Computed values

r2SCAN+rVV10 predicts that InCrO3 (Pnma) has a ρ_calc of 6.86 g/cc, an energy relative to competing phases of 31 meV/atom and a cohesion energy of 5.16 eV/atom.

r2SCAN+rVV10 gives a (010) slab of bismutocolumbite (BiNbO4) (remark: about 2.0 eV more on a face of like energy) an EA (semi-local DFT) of 1.94 eV and an ionization energy (IE) calculated with a semilocal XC functional of 5.36 eV.

DFT-r2SCAN predicts that v_Co^{×} in FeCo6 (#12) (cobalt chemical potential at its upper limit) has a formation energy of 1.72 eV.

DFT-r2SCAN gives BaPdS2 (Cmcm) a mean atomic volume of 25.9 Å^3/atom.